First-principles data

BaGeP2S8 (space group C2/m) by HISS+SOC (remark: doubtful) → computed smallest direct gap 0.934 eV
Ga7As4Sb3 (space group R3m, rhombohedral) by GGA-PBEsol (remark: without LO-TO splitting) → highest zone-center phonon frequency 255 cm⁻¹
InAl2PAs2 (space group P3m1), +2% uniaxial strain along [0001], other dimensions held by DD-PBE0 → computed band gap 1.3 eV
ordered Hg0.75Zn0.25Se0.25Te0.75 (space group Pmm2, orthorhombic) by PET-OMAD-S (machine-learned potential) → lowest optical phonon at the zone centre (negative if imaginary) 16.13 cm⁻¹